DFT results

formula, space group, case, theory, mean electron mass [electron masses]
MgCd3Zn2Se6, Cm, -0.5% biaxial strain in the (001) plane, PBEsol, 0.09